Computed values

CoFeSe3 (space group R3c) was studied in r²SCAN+rVV10, where its calculated VBM–CBM gap equals 0.00 eV.